First-principles data

GaAlN2 [P3m1], P3m1 order with 17% unlike pairs
functional: PBEsol
formation energy: -1.05 eV/atom

Hf3NbO8 [P-4m2]
functional: revPBE
remark: doubtful: it includes the strain energy of another functional's geometry
formation energy: -2.93 eV/atom

GaTaGe2 [P6_3mc]
functional: LDA
remark: doubtful: it includes the strain energy of another functional's geometry
formation energy: 0.33 eV/atom

In4P3As [P-4m2]
functional: PBE
formation energy: -0.23 eV/atom

BaPbO2 [Pma2]
functional: revTPSS
remark: doubtful: it includes the strain energy of another functional's geometry
formation energy: -1.87 eV/atom

Fe2Ga [Cmmm]
functional: PBE
remark: doubtful: it includes the strain energy of another functional's geometry
formation energy: 0.05 eV/atom

ZrMoO5 [Pm]
functional: LDA
formation energy: -2.81 eV/atom

C3Si [R3m]
functional: PBE
formation energy: 0.42 eV/atom

Pt3Zn3AlSn [Amm2]
functional: PBE
formation energy: -0.40 eV/atom

Zr3TiSiAl3 [Pm]
functional: PBE
formation energy: -0.45 eV/atom

IrCuAl [C2/m]
functional: PBE
formation energy: -0.37 eV/atom

CoCu3Al [P213]
functional: PBE
formation energy: -0.07 eV/atom

HfPtSi2 [Pmn2_1]
functional: PBEsol
formation energy: -0.71 eV/atom

PbSnPBi [R3m]
functional: PBE
formation energy: 0.22 eV/atom

1T-hafnium diselenide
functional: PBE+D3(BJ)
formation energy: -1.34 eV/atom

ZrMoN2 [P-3m1]
functional: PBE
remark: doubtful: it includes the strain energy of another functional's geometry
formation energy: -0.83 eV/atom

YGa3N4 [Pm-3m]
functional: r2SCAN
formation energy: -0.35 eV/atom

FeNiSb6 [C2/m]
functional: PBE
formation energy: -0.14 eV/atom

Fe3CoNi8 [P2/m]
functional: PET-OMat-S (machine-learned potential)
formation energy: -0.08 eV/atom

In3SbSe3Te3 [Pm]
functional: LDA
formation energy: -0.31 eV/atom

Ge2Se3S, isolated sheet
functional: LDA
formation energy: -0.15 eV/atom

Al3As2Sb [I-4m2]
functional: PET-OMAD-S (machine-learned potential)
formation energy: -0.30 eV/atom

HfTiS4 [P2/m]
functional: LDA
remark: doubtful: it includes the strain energy of another functional's geometry
formation energy: -1.58 eV/atom

TiMoN2 [P-6m2], P-6m2 order with 6% unlike pairs
functional: PBE
formation energy: -0.96 eV/atom